C_Te/V_Te complex (vacancy on the opposite side of the layer) in free-standing monolayer 2H-MoTe2; dielectric-dependent range-separated hybrid r2SCAN (remark: such values missed their lab check); transition level above valence band (+1/0) 0.18 eV; transition level below conduction band (+1/0) 1.73 eV; transition level relative to the vacuum level (+1/0) -5.22 eV; transition level above valence band (0/-1) 1.38 eV; transition level below conduction band (0/-1) 0.53 eV; transition level relative to the vacuum level (0/-1) -4.02 eV
densified amorphous SiO2, reaction Si-O + NH3 → Si-NH2 + H-O of one molecule with one Si-O bond, at one 1.65 Å bond picked for a low transition state, with the attacked Si bonded to 4 O, and the leaving O to 2 Si at an angle of 123° to the bond; r2SCAN+rVV10 (remark: barely checked against measurements; the glass is a bond-switching model; probably about 0.2 eV too low, to judge by coupled cluster on molecules); transition-state energy (relative to the free gas and the empty glass) 0.24 eV; activation barrier (from the molecule's lowest state beside the bond) 0.87 eV
a-In–Ga–Zn–O with cation ratio In:Ga:Zn = 2:3:1, In atom (bonded to 5 O and 1 H; to 5 O without the defect; 1.96 Å from the defect) at interstitial H (charge -1; as H on metal; nearest metals In at 1.9 Å, In at 2.0 Å, Ga at 2.7 Å, In at 3.1 Å and Zn at 3.2 Å); LAK on r2SCAN geometries (remark: such values missed their lab check, which had only other elements; a learned potential made the glass; usually not the lowest form at this charge; includes a lasting rearrangement of the glass); quadrupole coupling C_Q of ¹¹⁵In 170 MHz
Nb adatom on Mo(211); transition-state theory on RPBE with r2SCAN+rVV10's prefactor (remark: the same calculation in r2SCAN+rVV10 missed its lab check on barriers); rate per path of hopping in the easiest direction (25 °C) 12000 s⁻¹; rate per path of hopping in the easiest direction (100 °C) 590000 s⁻¹; rate per path of hopping in the easiest direction (250 °C) 4.8e+07 s⁻¹; rate per path of hopping in the easiest direction (400 °C) 5.4e+08 s⁻¹
Rh(C2H4)2 on the Al/Rh-terminated (110) surface of RhAl at an initial Al(CH3) coverage of 4.0 nm⁻², slab cell with a surface area of 1.01 nm²; rev-vdW-DF2 (remark: an adsorbed state may be short-lived); net Bader charge on the adsorbate -1.29 e; work function change on adsorption -0.01 eV; highest harmonic wavenumber of the adsorbate 3133 cm-1
2H-MoS2 (P63/mmc) with Zr on 4.17% of the Mo sites (7.7×10²⁰ cm⁻³), bulk layered crystal, periodic array of neutral dopants, at the undoped r2SCAN+rVV10 lattice, no spin-orbit coupling; HSE06 on r2SCAN+rVV10 geometries (remark: not checked against measurements); energy of the conduction valley at K relative to the band edge (undoped host) 0.001 eV; change on doping in the energy of the conduction valley at K relative to the band edge 0.036 eV
gallium zinc oxide (amorphous, 1 Ga per 1 Zn), Zn atom (bonded to 4 O; 3.28 Å from the defect) at an O vacancy (charge 0; the missing O was bonded to 2 Ga and 1 Zn; nearest metals Ga at 1.4 Å, Zn at 1.8 Å, Ga at 2.0 Å, Zn at 3.1 Å and Zn at 3.2 Å); r2SCAN meta-GGA (remark: not checked against measurements; a learned potential made the glass; with the core hole its sign may differ); initial-state Zn 1s binding-energy shift (relative to its element's mean in the defect-free film) 0.83 eV; initial-state Zn 1s binding-energy shift (relative to the same atom without the defect) 0.44 eV
reaction Cu(hfac)(cod)* → Cu(CF3C(O)CC(CF3)O)(cod)* + H* on Al-terminated θ-CuAl2(001) precovered with 15.9 Al per nm², 1.83 nm² cell, cod: 1,5-cyclooctadiene, hfac: hexafluoroacetylacetonate; harmonic transition-state theory on r2SCAN+rVV10//rev-vdW-DF2 (remark: the same calculation in rev-vdW-DF2 missed its lab check on clean surfaces' barriers; the surface itself rearranges; may be too fast, as any rise to the separated fragments isn't counted); log10 of the forward rate constant in s⁻¹ (200 °C) -12.1; log10 of the forward rate constant in s⁻¹ (300 °C) -7.7; log10 of the forward rate constant in s⁻¹ (400 °C) -4.6; log10 of the reaction probability per collision from the gas (300 °C) -0.2
vanadium carbide (No. 225), interstitial O diffusion, in its equilibrium configuration O kicks out a host C atom and occupies its site; r2SCAN+rVV10 on rescaled r2SCAN geometries (remark: not checked against measurements; run without spin, though r2SCAN would give the crystal moments; a lower path may have been missed); migration barrier for diffusion in three dimensions (without zero-point energy) 3.91 eV; migration barrier for diffusion in three dimensions (with zero-point energy from r2SCAN) 3.92 eV
β-Si3N4(0001) with 6.0 NH2 and 6.0 NH per nm², band of the Hf-N stretch of N bonded to two C and Hf (one mode per cell) at the reacting site before the step N-Hf(NH2)(NEtMe)2* + NH3 → N-Hf(NH2)2(NEtMe)* + HNEtMe (earlier: Hf(NEtMe)4 binds at N-H and loses NEtMe as HNEtMe, then NH3 replaces the grafted group's NEtMe with NH2, releasing HNEtMe), 1.5 nm² cell; rev-vdW-DF2 (remark: not checked against measurements; less sure, as it couples to atoms that were held); infrared intensity (per cell, field normal to the surface) 0.0 km/mol
(-111) surface of monoclinic HfO2, hydroxylated with 2.3 terminal and 2.3 bridging OH per nm², reaction OH* + NH3 → NH2* + H2O (surface group's replacement), A_cell = 1.31 nm²; RPBE//r2SCAN+rVV10 (remark: not checked against measurements); adsorption energy before reaction (negative if bound) -0.79 eV; reaction energy (from the separated reactants to the separated products) 0.72 eV; reaction energy (from the separated reactants to the separated products, at the best site found) 0.62 eV; reaction energy (from the separated reactants to the adsorbed products, before desorption) 0.47 eV; desorption energy of the gaseous product 0.25 eV
cleavage of the Si–Si bond in the Si cluster model Si(OH)3-SiH(SiH3)2 by aqueous OH⁻, 3 additional explicit water molecules, 1 M etchant, associative mechanism; PBE0-D3(BJ)/SMD//B3LYP-D4 (remark: this method missed its lab check; the change with temperature is unreliable); log10 of the Eyring rate per bond in s⁻¹ (80 °C, 1 mol/L of etchant) 3.8
Ge(100)-(2×1):H with one H per dimer atom, etch step (*Ge)GeBr3 → *GeBr + GeBr2(g) (GeBr2 leaving; once the site has reacted with 2 HBr), A_cell = 1.28 nm²; HSE06-D3(BJ)//r2SCAN+rVV10 (remark: its k-points omit Γ, so the gap may be too wide; the saddle covers only part of the step); theoretical gap of the thin slab with its surface states (at the transition state) 1.27 eV
hydrolysis of Ge(SiH3)3–SiH3 (a cluster mimicking SiGe) at the Ge–Si bond promoted by NH3(aq), with 3 extra water molecules treated explicitly, 1 mol L⁻¹ etchant, direct pathway involving no adduct; ωB97M-V/SMD//B3LYP-D4 (remark: this method missed its lab check; ωB97M-V's barriers for Ge and SiGe are far above those from measured etch rates); Gibbs energy barrier at 25 °C (largest rise from the reactants or any minimum reached first) 186.4 kJ/mol; log10 of the Eyring rate per bond in s⁻¹ (25 °C, 1 mol/L of etchant) -19.9; log10 of the second-order Eyring rate constant per bond in L mol⁻¹ s⁻¹ (25 °C, dilute limit) -19.9
germanium–oxygen bond rupture by the combined action of HF and H3O⁺ in water for the GeF3–OSi(OH)3 cluster representing germanium silicate, associative mechanism, 3 additional explicit waters, preformed etchant complex at 1 mol/L; ωB97M-V/SMD//B3LYP-D4 (remark: this method missed its lab check); Gibbs energy of the fourth intermediate relative to the separated reactants (adduct, 25 °C) -13.9 kJ/mol; Gibbs energy of the fifth transition state relative to the separated reactants (Ge-O breaks, 25 °C) 6.5 kJ/mol; Gibbs energy of the product complex relative to the separated reactants (25 °C) -6.6 kJ/mol
parallel bilayer of GaSe-type AlSe on GaSe in AbbA CaaC stacking, registry given bottom first, anions in caps, strained to a shared lattice constant a; DFT-LDA (remark: not checked against measurements); valence band maximum relative to the vacuum above -5.646 eV; conduction band minimum relative to the vacuum above -4.193 eV
MgSiO3 glass, reaction Si-O + H2 → Si-H + H-O of one molecule with one Si-O bond, one scissile bond (1.56 Å, chosen for a low TS), attacked Si center bound to 4 O, leaving-group O to 1 Si and 1 Mg at 144° to the scissile bond; transition-state theory on r2SCAN+rVV10 (remark: not checked against measurements; a learned potential made the glass; the search is unsure in glasses with a metal; includes the molecule's move from another atom, where it may react more easily; the attacked bond doesn't fully break; no tunnelling or back reaction); log10 of the rate constant in s⁻¹ (once the molecule is beside the bond, 400 °C) -0.8; log10 of the rate constant in s⁻¹ (once the molecule is beside the bond, 900 °C) 4.6
one zinc atom incorporated on the aluminum sublattice of RuAl at 4.2 Å below the Al/Ru-terminated (110) face; r2SCAN+rVV10 on rescaled rev-vdW-DF2 geometries (remark: the same calculation in rev-vdW-DF2 missed its lab check on pure metals; the slab may have a lower magnetic state); substitution energy (Zn taken from solid Zn, Al returned to solid Al) 1.73 eV
non-crystalline InGaZnO4 with 6.9 surface OH per nm², reaction O-H* + O-Hf(NMe2)3* → (O)2Hf(NMe2)2* + HNMe2 (later ligand exchange; following O-H* + Hf(NMe2)4 → O-Hf(NMe2)3* + HNMe2; the grafted Hf is bonded to one O and one OH of the surface), in-plane supercell area 1.16 nm²; RPBE//r2SCAN+rVV10 (remark: r2SCAN+rVV10 missed its lab check on barriers; a lower path may exist; may be largely strain; one patch of a glass that a learned potential made; other bonds change too); reverse barrier (largest rise from a minimum to a saddle) 0.97 eV
zinc-blende gallium phosphide, Te_P-Si_Ga complex, charge +1, spin 1/2, about C3v symmetry, nucleus: Ga with 4 P at 2.35 to 2.37 Å, 3.35 Å from the atom with the most spin, mean of 3 alike; r2SCAN on HSE06 geometries (remark: this charge is never the stable one; the isotropic part lacks core polarization; in a test radical the isotropic part was over 25% off the all-electron value); isotropic ⁶⁹Ga hyperfine coupling a 77.2 MHz; axial ⁶⁹Ga hyperfine coupling b (A∥ = a + 2b) 1.00 MHz
monoclinic ZrO2 (P21/c), C on O's site next to Sr on Zr's site, charge -1, spin 1/2, on the O site with 3 Zr at a mean 2.09 Å, about C1 symmetry, nucleus: O with 3 Zr at 2.07 to 2.10 Å, 2.76 Å from the atom with the most spin; r2SCAN on HSE06 geometries (remark: in a test radical the isotropic part was over 25% off the all-electron value); isotropic ¹⁷O hyperfine coupling a -15.9 MHz; axial ¹⁷O hyperfine coupling b (A∥ = a + 2b) -4.81 MHz
Mo(NH2)2Cl2 + NH3 → Mo(NH2)3Cl + HCl (gas-phase protonolysis); ωB97X-D3(BJ); Mo-Cl distance (reacting bond in the first reactant) 2.28 Å; Mo-Cl Mayer bond order (reacting bond in the first reactant) 1.08; Hirshfeld charge on the Mo in the first reactant 0.69 e; H-N distance (reacting bond in the second reactant) 1.01 Å; H-N Mayer bond order (reacting bond in the second reactant) 1.00
solid Fe(C8H15N2O)2 (C8H15N2O has SMILES CC([O-])=C(C)N=NC(C)(C)C), molecular crystal, P21, Z = 6 (primitive cell); r2SCAN+rVV10//rev-vdW-DF2 (remark: the same calculation in rev-vdW-DF2 missed its lab check on differences between like compounds); static sublimation energy (no vibrations) 133.8 kJ/mol; sublimation enthalpy at 298 K (estimated as the static energy minus 2RT) 128.9 kJ/mol
alpha-alumina (No. 167), point defect N_i, total spin moment of 1 μB in the +2 charge state and 2 μB in the +1 charge state; r2SCAN meta-GGA (remark: the same atoms are lower as another defect; a lower electronic state was found; from an extrapolated curve; such values missed their lab check); relaxation energy (charge +2, from the geometry of charge +1) 1.89 eV; Huang Rhys factor (charge +2, from the geometry of charge +1) 21